At the r2SCAN+rVV10 level, monoclinic P21/c ZrO₂ co-doped with Zn (3.12%) and W (3.12%) on the cation sublattice (stress-free, one quasi-random Zr30ZnWO64 cell) shows a mean static permittivity (at fixed strain) of 20.6, a lowest principal static permittivity (at fixed strain) of 16.8, a middle principal static permittivity (at fixed strain) of 21.7 and a highest principal static permittivity (at fixed strain) of 23.3. According to DFT-PBEsol, rutile TiO2 ((110) film strained 50% of the way to the lattice of MoO2, space group Imma, the ideal rutile cell's axes a ≤ b, single domain at 0 K and fixed strain) (remark: the same calculation in r2SCAN+rVV10 missed its lab check; undoped rutile TiO2 comes out much too soft) has a mean static permittivity of 135, a static permittivity normal to the film of 124, a static permittivity along a of 104, a static permittivity along b of 104 and a static permittivity along c of 198. According to r2SCAN+rVV10, ZrO₂, tetragonal, S.G. P42/nmc, cation sites 6.25% Gd and 6.25% Nb (stress-free, one quasi-random Zr28Gd2Nb2O64 cell) (remark: this method missed its lab check) has a mean static permittivity (at fixed strain) of 43.9, a lowest principal static permittivity (at fixed strain) of 20.7, a middle principal static permittivity (at fixed strain) of 51.6 and a highest principal static permittivity (at fixed strain) of 59.5. According to DFT-r2SCAN, polar orthorhombic (Pca21) ZrO2 with Ti on 6.25% of the cation sites ((111) film at -2% biaxial strain, one quasi-random Zr30Ti2O64 cell) (remark: not checked against measurements) has a mean static permittivity (at fixed strain) of 26.3, a static permittivity normal to the film (at fixed strain) of 27.9, a mean optical permittivity of 5.16, a static permittivity along the long axis a (at fixed strain) of 22.3, a static permittivity along b (at fixed strain) of 27.9 and a static permittivity along the polar axis c (at fixed strain) of 28.7. At the r2SCAN+rVV10 level, Pca2_1 Hf₀.₅Zr₀.₅O₂:(Y,Ga) with 3.12% Y and 3.12% Ga on the cation sublattice and 1.56% charge-compensating V_O on the O sublattice (stress-free, one quasi-random Hf15Zr15YGaO63 cell) shows a mean static permittivity (at fixed strain) of 23.7, a static permittivity along the long axis a (at fixed strain) of 20.3, a static permittivity along b (at fixed strain) of 24.6 and a static permittivity along the polar axis c (at fixed strain) of 26.2. At the DFT (LDA) level, perovskite SrTiO3 with 1 Sr for Ti and 1 O vacancy in 8 formula units (lowest arrangement found, stress-free, space group P1, pseudocubic axes a ≤ b ≤ c, single domain at 0 K and fixed strain) (remark: the same calculation in r2SCAN+rVV10 missed its lab check; the cell is polar, so this may be a frozen ferroelectric's response; omits the quantum motion that keeps real SrTiO3 non-polar) shows a mean static permittivity of 55.1, a static permittivity along a of 41.2, a static permittivity along b of 62.0 and a static permittivity along c of 62.1. At the DFT-PBEsol level, Sr-substituted polar orthorhombic HfO₂ with Sr on 3.12% of cation sites and 1.56% of the O sites vacant to compensate it ((001) film at +1% biaxial strain, one quasi-random Hf31SrO63 cell) (remark: not checked against measurements) shows a mean static permittivity (at fixed strain) of 23.6, a static permittivity normal to the film (at fixed strain) of 23.9, a mean optical permittivity of 5.07, a static permittivity along the long axis a (at fixed strain) of 21.0, a static permittivity along b (at fixed strain) of 25.8 and a static permittivity along the polar axis c (at fixed strain) of 23.9. At the r2SCAN+rVV10 level, Y-substituted polar orthorhombic HfO₂ with Y on 12.5% of cation sites and 3.12% of the O sites vacant to compensate it ((111) film at +2% biaxial strain, one quasi-random Hf28Y4O62 cell) (remark: not checked against measurements) shows a mean static permittivity (at fixed strain) of 26.1, a static permittivity normal to the film (at fixed strain) of 26.2, a mean optical permittivity of 4.58, a static permittivity along the long axis a (at fixed strain) of 21.3, a static permittivity along b (at fixed strain) of 26.4 and a static permittivity along the polar axis c (at fixed strain) of 30.5. According to r2SCAN+rVV10, polar orthorhombic (Pca21) Hf0.5Zr0.5O2 with N on 3.12% of the anion sites and compensating vacancies on 1.56% of the O sites ((001) film at +2% biaxial strain, one quasi-random Hf16Zr16O61N2 cell) (remark: not checked against measurements) has a mean static permittivity (at fixed strain) of 24.9, a static permittivity normal to the film (at fixed strain) of 25.8, a mean optical permittivity of 4.96, a static permittivity along the long axis a (at fixed strain) of 21.5, a static permittivity along b (at fixed strain) of 27.5 and a static permittivity along the polar axis c (at fixed strain) of 25.8. At the DFT-PBEsol level, monoclinic (P21/c) ZrO2 with La on 6.25% of the cation sites and Nb on 6.25% of the cation sites (clamped to the polar phase's (001) plane at +2% biaxial strain, in its own lowest orientation, one quasi-random Zr28La2Nb2O64 cell) (remark: not checked against measurements) shows a mean static permittivity (at fixed strain) of 22.7, a static permittivity normal to the film (at fixed strain, with its long axis in the film's plane and its twofold axis in the film's plane) of 26.2, a mean optical permittivity of 5.36, a lowest principal static permittivity (at fixed strain) of 18.5, a middle principal static permittivity (at fixed strain) of 22.9 and a highest principal static permittivity (at fixed strain) of 26.6. At the DFT-PBEsol level, anatase-phase TiO₂ with 2 Al substituted for Ti and 1 O atom removed in a cell of 8 formula units (lowest arrangement found, stress-free, space group P-1, the ideal anatase cell's axes a ≤ b, single domain at 0 K and fixed strain) (remark: the same calculation in r2SCAN+rVV10 missed its lab check; the anatase cell is partly reconstructed; a lower form of the anatase cell exists) shows a mean static permittivity of 19.5, a static permittivity along a of 16.1, a static permittivity along b of 23.2 and a static permittivity along c of 19.1. At the DFT-HSE06 level, monoclinic P21/c ZrO₂ co-doped with Mg (3.12%) and Mo (3.12%) on the cation sublattice (stress-free, one quasi-random Zr30MgMoO64 cell) shows a mean static permittivity (at fixed strain) of 20.0, a lowest principal static permittivity (at fixed strain) of 16.4, a middle principal static permittivity (at fixed strain) of 20.8 and a highest principal static permittivity (at fixed strain) of 22.8. According to r2SCAN+rVV10, Pca2_1 Hf₀.₅Zr₀.₅O₂:(Al,Ga) with 3.12% Al and 3.12% Ga on the cation sublattice and 1.56% charge-compensating V_O on the O sublattice (stress-free, one quasi-random Hf15Zr15AlGaO63 cell) has a mean static permittivity (at fixed strain) of 24.8, a static permittivity along the long axis a (at fixed strain) of 20.4, a static permittivity along b (at fixed strain) of 25.4 and a static permittivity along the polar axis c (at fixed strain) of 28.7. According to DFT-PBEsol, P21/c Hf₀.₅Zr₀.₅O₂ with 6.25% of the cations replaced by Ce (clamped to the polar phase's (001) plane at -3% biaxial strain, in its own lowest orientation, one quasi-random Hf15Zr15Ce2O64 cell) (remark: not checked against measurements) has a mean static permittivity (at fixed strain) of 19.2, a static permittivity normal to the film (at fixed strain, with its long axis along the film's normal and its twofold axis in the film's plane) of 16.5, a mean optical permittivity of 5.32, a lowest principal static permittivity (at fixed strain) of 16.3, a middle principal static permittivity (at fixed strain) of 19.8 and a highest principal static permittivity (at fixed strain) of 21.3. According to DFT-HSE06, tetragonal (P42/nmc) Hf0.5Zr0.5O2 with In on 12.5% of the cation sites and Nb on 12.5% of the cation sites (stress-free, one quasi-random Hf12Zr12In4Nb4O64 cell) (remark: the same calculation in r2SCAN+rVV10 missed its lab check; the tetragonal cell is distorted, and is tetragonal only on average; the cell is held, and may deform if free; linear only in small fields; functionals disagree widely) has a mean static permittivity (at fixed strain) of 59.4, a lowest principal static permittivity (at fixed strain) of 18.6, a middle principal static permittivity (at fixed strain) of 69.6 and a highest principal static permittivity (at fixed strain) of 90.0. At the DFT-PBEsol level, anatase TiO2 with 2 B for Ti and 1 O vacancy in 16 formula units (lowest arrangement found, stress-free, space group P-1, the ideal anatase cell's axes a ≤ b, single domain at 0 K and fixed strain) (remark: the same calculation in r2SCAN+rVV10 missed its lab check) shows a mean static permittivity of 34.8, a static permittivity along a of 41.4, a static permittivity along b of 39.5 and a static permittivity along c of 23.5. At the DFT (LDA) level, oxygen-deficient Zn-doped rutile TiO₂ (1 Ti-site Zn and 1 O vacancy in 16 f.u.) (lowest arrangement found, stress-free, space group Cm, the ideal rutile cell's axes a ≤ b, single domain at 0 K and fixed strain) (remark: the same calculation in r2SCAN+rVV10 missed its lab check; the cell is polar, so this may be a frozen ferroelectric's response; undoped rutile TiO2 comes out much too soft) shows a mean static permittivity of 180, a static permittivity along a of 133, a static permittivity along b of 133 and a static permittivity along c of 274. According to DFT (LDA), the tetragonal (P42/nmc) phase of Hf₀.₅Zr₀.₅O₂ doped with La on 12.5% of cation sites, with 3.12% of the O sites vacant for charge compensation (clamped to the polar phase's (111) plane at +2% biaxial strain, in its own lowest orientation, one quasi-random Hf14Zr14La4O62 cell) (remark: the same calculation in r2SCAN+rVV10 missed its lab check; the tetragonal cell is distorted, and is tetragonal only on average) has a mean static permittivity (at fixed strain) of 33.8, a static permittivity normal to the film (at fixed strain, with its fourfold axis at about 55° to the film's normal) of 27.8, a lowest principal static permittivity (at fixed strain) of 26.2, a middle principal static permittivity (at fixed strain) of 33.2 and a highest principal static permittivity (at fixed strain) of 42.0. At the DFT-PBEsol level, an anatase cell of 16 TiO₂ units with scandium replacing 1 of the titanium atoms and 1 H in the interstices (lowest arrangement found, stress-free, space group Pm, the ideal anatase cell's axes a ≤ b, single domain at 0 K and fixed strain) (remark: the same calculation in r2SCAN+rVV10 missed its lab check) shows a mean static permittivity of 51.9, a static permittivity along a of 70.0, a static permittivity along b of 58.6 and a static permittivity along c of 27.2. According to DFT (LDA), polar orthorhombic (Pca21) Hf0.5Zr0.5O2 with Al on 3.12% of the cation sites, Sc on 3.12% of the cation sites and compensating vacancies on 1.56% of the O sites (stress-free, one quasi-random Hf15Zr15AlScO63 cell) has a mean static permittivity (at fixed strain) of 23.0, a static permittivity along the long axis a (at fixed strain) of 19.5, a static permittivity along b (at fixed strain) of 24.7 and a static permittivity along the polar axis c (at fixed strain) of 24.8. According to r2SCAN+rVV10 with PBEsol's Born charges and ε∞, the Ruddlesden-Popper phase Ba₂ZrO₄ ((001) film at +2% biaxial strain, space group P42/ncm, the ideal Ruddlesden-Popper cell's axes a ≤ b, single domain at 0 K and fixed strain) (remark: not checked against measurements) has a mean static permittivity of 50.4, a static permittivity normal to the film of 18.2, a static permittivity along a of 66.5, a static permittivity along b of 66.5 and a static permittivity along c of 18.2. According to DFT-r2SCAN, P21/c Hf₀.₅Zr₀.₅O₂ with 6.25% of the cations replaced by Si (clamped to the polar phase's (001) plane at -1% biaxial strain, in its own lowest orientation, one quasi-random Hf15Zr15Si2O64 cell) (remark: not checked against measurements; the monoclinic phase is strongly distorted) has a mean static permittivity (at fixed strain) of 19.0, a static permittivity normal to the film (at fixed strain, with its long axis along the film's normal and its twofold axis in the film's plane) of 17.0, a mean optical permittivity of 4.60, a lowest principal static permittivity (at fixed strain) of 16.3, a middle principal static permittivity (at fixed strain) of 18.0 and a highest principal static permittivity (at fixed strain) of 22.8. At the DFT (LDA) level, tetragonal (P42/nmc) ZrO2 with Al on 18.8% of the cation sites and compensating vacancies on 4.69% of the O sites (stress-free, one quasi-random Zr26Al6O61 cell) (remark: the same calculation in r2SCAN+rVV10 missed its lab check; the tetragonal cell is distorted, and is tetragonal only on average) shows a mean static permittivity (at fixed strain) of 25.3, a lowest principal static permittivity (at fixed strain) of 20.8, a middle principal static permittivity (at fixed strain) of 27.1 and a highest principal static permittivity (at fixed strain) of 28.1. According to r2SCAN+rVV10 with PBEsol's Born charges and ε∞, perovskite BaTiO3 with 5 Ca for Ba in 8 formula units (one quasi-random cell, stress-free, space group Pmm2, pseudocubic axes a ≤ b ≤ c, single domain at 0 K and fixed strain) (remark: this method missed its lab check; the perovskite cell's tilts and polarity may come from its cation order; the cell is polar, so this may be a frozen ferroelectric's response) has a mean static permittivity of 106, a static permittivity along a of 157, a static permittivity along b of 131 and a static permittivity along c of 29.2.